First-principles data

alpha-Sr2VO4 (space group I4/mmm), Cd substituting for Sr, 1 in 10
functional: r2SCAN
density of states within about 0.4 eV of the Fermi energy: 0.254 states/eV per atom
spin polarization P close to the Fermi level: 93.44 %
total spin magnetic moment of the cell: 4.99 μB
highest spin moment of any atom: 1.032 μB